We ran hybrid DFT (HSE06) on CuSi2O5 (#62) and found that its theoretical band gap is 4.19 eV.
When NbTa2CaON5 (#144) is calculated with hybrid DFT (HSE06), the theoretical band gap is 2.92 eV.